Computed values

BPS4 (I222, no. 23), +1.2% biaxial strain in the (001) plane
functional: rev-vdW-DF2
lowest ω_opt(Γ) (< 0 if imaginary): 84.47 cm⁻¹

Sr2SnZrO6 (I4/m, no. 87)
functional: rigid-ion Morse (force field)
lowest ω_opt(Γ) (< 0 if imaginary): -45.22 cm⁻¹

Ge5C3 (P-43m, no. 215)
functional: LDA
lowest ω_opt(Γ) (< 0 if imaginary): 138.3 cm⁻¹

MgAgP (Pnma)
functional: GGA-PBE
lowest ω_opt(Γ) (< 0 if imaginary): -27.55 cm⁻¹